crystal & system & method & remark & transition level above valence band of 4H-SiC (+1/0) [eV] & transition level above valence band of 4H-SiC (0/-1) [eV] \\
\hline
C_Si + H near the SiO$_{2}$/4H-SiC interface on the (11$\bar{2}$0) face & site 6.8 Å into 4H-SiC from slab interface 1 & r²SCAN & one site in one model; the same calculation in HSE06 missed its lab check & 1.09 & 2.25 \\